| compound | space group | theory | result |
|---|---|---|---|
| LaCrC | P4/nmm | r2SCAN+rVV10 | shortest Cr–C distance 2.11 Å; shortest La–C distance 2.78 Å |
| monoclinic UBaK2Se4 | #10 | r2SCAN+rVV10 | shortest U–Se distance 2.80 Å; shortest Ba–Se distance 3.20 Å; shortest K–Se distance 3.23 Å |
| C13H14O3S2 | P21 | r2SCAN+rVV10 | shortest C–H distance 1.08 Å; C–C nearest-neighbor distance 1.37 Å; shortest O–S distance 1.43 Å; shortest C–O distance 1.46 Å; shortest C–S distance 1.71 Å |
| TiFeRuSi | F-43m | r2SCAN | shortest Fe–Si distance 2.52 Å; shortest Ti–Fe distance 2.52 Å; shortest Ti–Ru distance 2.52 Å |
| La2MgCo | P4/mmm | r2SCAN | shortest La–Co distance 3.07 Å; shortest La–Mg distance 3.57 Å |
| NdRh3Si2 | P6/mmm | r2SCAN | shortest Rh–Si distance 2.43 Å; shortest Nd–Si distance 3.22 Å |
| SrPd$_2$SbAs | P4/nmm | r2SCAN | shortest Pd–As distance 2.55 Å; shortest Pd–Sb distance 2.66 Å; shortest Sr–As distance 3.36 Å |
| Na3PbCl6 | R-3 | r2SCAN+rVV10 | shortest Pb–Cl distance 2.55 Å; shortest Na–Cl distance 2.67 Å |
| Nb$_4$C$_3$As | P6$_3$/mmc | r2SCAN | shortest Nb–C distance 2.20 Å; shortest Nb–As distance 2.67 Å |
| Sc$_3$PdGa$_3$Si$_2$ | P$\bar{6}$2m | r2SCAN | shortest Ga–Si distance 2.52 Å; shortest Pd–Ga distance 2.60 Å; shortest Sc–Pd distance 2.77 Å |
| Ni3ZnC | Pm-3m | r2SCAN | shortest Ni–C distance 1.87 Å; shortest Ni–Zn distance 2.64 Å |
| Tl3Br7Cl | Cm | r2SCAN+rVV10 | shortest Tl–Br distance 2.69 Å; shortest Tl–Cl distance 2.77 Å |